DFT results

With PET-MAD (a learned potential), we obtain for the Rh Σ11(113) GB with H segregated to interstitial site 1 in a 2× supercell a GB segregation energy E_seg per defect of -0.194 eV, a grain boundary formation energy of 0.302 J/m2 and a GB excess volume of 0.188 Å.

Calculations on C for Si in plane 1 (site 3, with 2 Y and 3 Si as neighbours) at a contact of amorphous Y0.33Si0.67 on Si, sample 2 with r2SCAN (our DFT code, on VASP's structure) yield a segregation energy with respect to a bulk site of -0.156 eV and a change in n-type Schottky barrier height of -0.192 eV.

With HSE06+SOC, we obtain for the Ga impurity occupying the Si site with 1 Ti, 1 Ge and 3 Si neighbours at the interface between Si0.5Ge0.5 and amorphous Ti0.50(Si,Ge)0.50 (plane 1, site 2, wide sample 9) a segregation energy with respect to a bulk site of -0.831 eV and a change in n-type Schottky barrier height of 0.0268 eV.

Calculations on a Σ5(210) grain boundary in Rh with B in hole 1 with PET-MAD (a learned potential, grain ang: 18, relaxed ang: 12) yield a GB segregation energy E_seg per defect of -1.10 eV, a grain boundary formation energy of 0.287 J/m2 and a GB excess volume of 0.545 Å.

Calculations on a (21-30) grain boundary in Ru with O in hole 1 and O for its roomy atom and O for its tight atom with LDA (CP2K, unrelaxed, minimal basis) yield a grain boundary specific resistivity of 0.6984 fΩ m².

With r2SCAN (our DFT code, on a learned potential's structure, coarse mesh), we obtain for a (20-21) GB in Ru with C substituting for Ru at the site of small Voronoi volume a GB segregation energy E_seg per defect of 0.172 eV and a grain boundary formation energy of 1.12 J/m2.

With HSE06 (CP2K, on relaxed structures), we obtain for As hopping along Si⁰-Si³⁺-O at a Si(110)/SiO2 interface, model C (entry 9: Si-Si 2.34 Å, Si-O-Si 134°) with charge +1 a reaction energy of the hop of 0.788 eV and an Em of 1.30 eV.

Calculations on O2 on O/Co(0001) (3/8 ML O*, remote from the pair) with BEEF-vdW (Quantum ESPRESSO) yield a dissociation barrier of O2 of 0.00 eV, a dissociative chemisorption energy ΔE_diss of O2 of -2.50 eV and a work function before O2 adsorption of 6.37 eV.

With the mean of r2SCAN and BEEF-vdW, we obtain for an O adlayer on a monolayer Ti film on V(110) under an imposed strain of +4% an O adsorption energy at 1/4 ML coverage of -5.73 eV, a change in surface work function upon adsorption of 1/4 ML of -0.24 eV and an energy to exchange the top two layers with adsorbed oxygen of 0.53 eV per atom.

With PET-MAD (a learned potential), we obtain for O-covered Sc(0001) under a strain of +3% an O adsorption energy at 1/4 ML coverage of -7.55 eV, a differential Ead of O (θ from 1/4 to 1/2 ML) of -7.22 eV, an energy of adsorption of additional oxygen from 1/2 up to 1 monolayer coverage of -7.18 eV and a perpendicular O vibrational frequency at 1/4 ML of 385 cm-1.

Calculations on the Si hop via Si0–Si2+–O at the (001) Si/SiO2 interface (model B, strain ε = +1.4%, entry 46, d_Si–Si = 2.34 Å, θ_Si–O–Si = 150°) with HSE06 (CP2K, on relaxed structures) yield a form. energy w.r.t. the atom in c-Si of 4.47 eV and a reaction energy of the hop of -0.848 eV.

Calculations on the C–S co-doped Σ13(510) boundary of molybdenum (C in interstice 1, S in interstice 2) with PET-MAD (a learned potential) yield a GB segregation energy E_seg per defect of -1.88 eV, a grain boundary formation energy of -0.695 J/m2 and a GB excess volume of 0.813 Å.

With HSE06+SOC, we obtain for Se in a void of the film (site 3, with 1 Ti and 6 Si as neighbours) at a contact of amorphous Ti0.50Si0.50 on Si, sample 22 a segregation energy with respect to a bulk site of -1.75 eV and a change in n-type Schottky barrier height of -0.0897 eV.

Calculations on O-covered Al(111) under a strain of +0.5% with the mean of r2SCAN and BEEF-vdW yield an O adsorption energy at 1/4 ML coverage of -4.47 eV, a differential Ead of O (θ from 1/4 to 1/2 ML) of -4.84 eV, an energy of adsorption of additional oxygen from 1/2 up to 1 monolayer coverage of -5.13 eV, a change in surface work function upon adsorption of 1/4 ML of -0.05 eV, a perpendicular O vibrational frequency at 1/4 ML of 377 cm-1 and an energy to exchange the top two layers with adsorbed oxygen of 0.00 eV per atom.

With r2SCAN (VASP, relaxed, spin orbit: False), we obtain for In substituting for Si in plane 3 (site 1, 4 Si neighbors) at the a-Ti0.50Si0.50/Si interface, sample 11 a segregation energy with respect to a bulk site of -0.75 eV, a change in n-type Schottky barrier height of 0.156 eV and a change in volume relative to the undoped structure of 2.58 Å^3.

With PET-MAD (a learned potential, unrelaxed), we obtain for As in a void of the film (site 1, with 1 Ti, 1 Ge and 2 Si as neighbours) at a contact of amorphous Ti0.50(Si,Ge)0.50 on Si0.5Ge0.5, sample 12 a segregation energy with respect to a bulk site of 1.33 eV.

With PET-MAD (a learned potential), we obtain for carbon diffusion via the Si¹⁺-O-Si⁴⁺ pathway in Si(110)/SiO2 interface model A (across path 8, ∠Si-O-Si = 135°) a form. energy w.r.t. the atom in c-Si of 2.54 eV and a reaction energy of the hop of 2.02 eV.

Calculations on Si hopping along Si¹⁺-O-Sn(for Si⁴⁺) at a Si(110)/SiO2 interface, model D (across 16: Si-O-Si 140°) with PET-MAD (a learned potential) yield a form. energy w.r.t. the atom in c-Si of 1.85 eV and a reaction energy of the hop of 0.872 eV.

Calculations on a Σ7 twist (111) grain boundary in Cu with its tight atom taken out, in a 2-fold cell with PET-MAD (a learned potential) yield a GB segregation energy E_seg per defect of 0.0521 eV, a grain boundary formation energy of 0.613 J/m2 and a GB excess volume of 0.228 Å.

Calculations on Se substituting for Si in plane 2 (site 1, 4 Si neighbors) at the a-Co0.50Si0.50/Si interface, sample 2 with a tunnelling model on HSE06+SOC yield a log10(contact resistivity in ohm-cm²) of -9.33.

With DFT-r2SCAN, we obtain for the Ru (11-23) grain boundary (structure 2) with S at interstitial site 2 a GB segregation energy E_seg per defect of -2.34 eV, a grain boundary formation energy of 0.717 J/m2, a GB excess volume of 0.755 Å and a grain boundary specific resistivity of 0.9225 fΩ m².

Calculations on a (11-22) grain boundary in Ru with B in hole 1 and B in hole 2 and B in hole 3 with PET-MAD (a learned potential) yield a GB segregation energy E_seg per defect of -1.06 eV and a GB excess volume of 0.808 Å.

Calculations on oxygen on Pd(111) with r2SCAN (VASP, free layers: 2, k points: 12, layers: 4) yield an O adsorption energy at 1/4 ML coverage of -1.59 eV and a change in surface work function upon adsorption of 1/4 ML of 0.50 eV.

With PET-MAD (a learned potential), we obtain for a Σ5(310) grain boundary in Mo a grain boundary formation energy of 1.64 J/m2 and a GB excess volume of 0.210 Å.

With r2SCAN (VASP), we obtain for O on Fe/Cu/Fe(110) (ε = +8.5%) an O adsorption energy at 1/4 ML coverage of -4.06 eV, a differential Ead of O (θ from 1/4 to 1/2 ML) of -2.87 eV, an energy of adsorption of additional oxygen from 1/2 up to 1 monolayer coverage of -1.97 eV and a perpendicular O vibrational frequency at 1/4 ML of 423 cm-1.

Calculations on Se for Si in the film (site 19, with 7 Ti, 1 Ge and 1 Si as neighbours) at a contact of amorphous Ti0.50(Si,Ge)0.50 on Si0.5Ge0.5, wide sample 2 with DFT-r2SCAN yield a change in volume relative to the undoped structure of 3.72 Å^3, a residual energy (dopant removed) of 0.00037 eV and an unsigned residual change in volume following dopant removal of 0.057 Å^3.

With PET-MAD (a learned potential, unrelaxed), we obtain for S substituting for Si in the film (site 2, 5 Ti and 2 Si neighbors) of the amorphous Ti0.50Si0.50/Si contact (wide sample 4) a segregation energy with respect to a bulk site of -1.70 eV.

Calculations on the H-doped Co Σ11(113) GB (interstitial site 1) with r2SCAN (our DFT code, relaxing) yield a GB segregation energy E_seg per defect of -0.108 eV, a grain boundary formation energy of 0.386 J/m2, a GB excess volume of 0.161 Å and a grain boundary specific resistivity of 0.4935 fΩ m².

With PET-MAD (a learned potential), we obtain for O hopping along O-Si³⁺-O in amorphous SiO2 with an oxygen vacancy (around 1: Si-O-Si 115° and 127°) a reaction energy of the hop of 0.0629 eV and an Em of 1.23 eV.

With LDA (SIESTA, on a learned potential's structure, single-ζ), we obtain for a Σ11(113) grain boundary in Cu with S in hole 2 and its tight atom taken out, in a 2-fold cell a grain boundary specific resistivity of 0.7249 fΩ m².

Calculations on phosphorus in place of germanium at site 5, coordinated to 3 Ti and 2 Si, inside the amorphous Ti0.33(Si,Ge)0.67 layer contacting the Si0.5Ge0.5 substrate (sample 3) with r2SCAN (VASP, relaxed) yield a segregation energy with respect to a bulk site of -1.32 eV, a change in n-type Schottky barrier height of 0.00927 eV and a change in volume relative to the undoped structure of -2.53 Å^3.

Calculations on B migration along O–Si³⁺–O in amorphous SiO2 containing an oxygen vacancy (site 2, Si–O–Si angles 115° and 119°) with PET-MAD (a learned potential) yield a reaction energy of the hop of -0.662 eV and an Em of 1.89 eV.